Simulation summary

Within r2SCAN, BaCuSi (space group No. 198) is found to have a shear modulus of 26 GPa and a Young's modulus of 67 GPa.

Within r2SCAN, Pr4Ni25 (space group No. 194) is found to have a volume of 13 Å³/atom.

Within r2SCAN, NaLa(CN2)2 (space group No. 97) is found to have a theoretical band gap of 3.6 eV.

PbPtI6 (space group No. 15) was studied in r²SCAN+rVV10, where its net moment equals 0.0 μB/atom.

Within r²SCAN+U+rVV10, Cs2Ti2O5 (space group No. 12) is found to have a bulk modulus of 65 GPa.

Within r2SCAN, Cu15Se8 (space group No. 31) is found to have a volume of 17 Å³/atom.

Within r2SCAN, Ca6AlP5 (space group No. 193) is found to have a density of 2.13 g/cm³ and a cohesive energy of 4.02 eV/atom.

Within r2SCAN, HfZrN2Cl2 (space group No. 160) is found to have a density of 5.73 g/cm³, an energy above competing phases of 1 meV/atom and a cohesive energy of 6.16 eV/atom.

InMo2O4 (space group No. 2) was studied in r2SCAN, where its volume equals 15 Å³/atom.

Mg2As2O7 (space group P21/c) was studied in an optimally tuned hybrid (PBE-based, with a spin-orbit correction), where its theoretical excess of the least direct gap over the band gap, by the optimally tuned hybrid equals 0.10 eV.

Within HSE06, YWSbO6 (space group P212121) is found to have a theoretical least direct gap of 3.62 eV, a density of 6.43 g/cm³ and an energy above competing phases of 59 meV/atom.

Within PBEsol, PdPt4Au (space group No. 12) is found to have a bulk modulus of 247 GPa.